Computed values

Task: estimate the r2SCAN+U result for K2Ni(NO3)4 in Cc.
Answer: C11 37.1 GPa, C12 15.0 GPa, C13 17.5 GPa, C22 28.4 GPa, C23 15.1 GPa and C33 36.2 GPa

Task: estimate the r²SCAN result for La4IrSi3 in Pmm2.
Answer: magnetization 0.064 T and degree of spin polarisation at the Fermi energy 7 %

Task: estimate the r2SCAN+rVV10 result for Tl2Np3SnS8 in R3m.
Answer: electron effective mass m* 25.00 m₀

Q: What does r²SCAN give for Ti4NiGa3 in Pmm2?
A: The average Bader charge of Ti is 1.16 e, the average Bader charge of Ni is -1.31 e and the average Bader charge of Ga is -1.12 e.